Computed values

At the r2SCAN level, Be4S3O (P-43m) shows a lowest optical phonon at the zone centre (negative if imaginary) of 255.5 cm⁻¹, a mean electronic relative permittivity of 4.793, a long-wavelength refractive index (mean over directions) of 2.189 and a birefringence (extraordinary less ordinary index) of 0.000. At the rVV10 level, ZrTe2S6 (C2/m) (-1% biaxial strain in the (001) plane) (remark: without LO-TO splitting) shows a highest zone-center phonon frequency of 298 cm-1.